We ran r2SCAN on neutral V_{Ir} (4-fold site) in tetragonal Ir2ThSi2 (space group P4/nmm, tetragonal) (30 atoms/cell) and found that its electronic density of states near the Fermi level (within about 0.4 eV) is 0.484 states/eV per atom.